First-principles data

Compound  Symmetry  Method  Result
rhombohedral Al1 O3 V1  R3̄, No. 148  r2SCAN+U+rVV10  bulk modulus 243 GPa
orthorhombic Co4 Ir1 Pd4  Cmcm, No. 63  r2SCAN  largest atomic moment 2.23 μB; magnetisation 1.03 T; size of the spin polarisation at Fermi level 59 %; lead of parallel spins over the best other order 52 meV per magnetic atom